Simulation summary

[r²SCAN] SnCoMg2 (space group No. 194), substitutional In impurity at the Sn site (In_{Sn}), 1/8 substitution: substitutional energy = 0.57 eV
[r²SCAN] Ga8P6AsSb (space group Amm2), N substituting for P (site 3 of 3), 16.7% N: computed E_LUMO − E_HOMO = 0.000 eV